First-principles data

* (101)-oriented α-cristobalite SiO2 with a single-silanol surface concentration of 4.9 × 10¹⁴ cm⁻², adsorbed product of the step O-Si(nPr)(OMe)2* + H2O → O-Si(OH)(OMe)2* + C3H8 (earlier: Si(nPr)(OMe)3 binds at O-H and loses OMe as MeOH), surface coverage 0.61 nm⁻²: r²SCAN on r²SCAN+rVV10 geometries (remark: the product may have lower forms) shift of the vacuum level by the adsorbate (relative to the adsorbate-free surface) -0.12 eV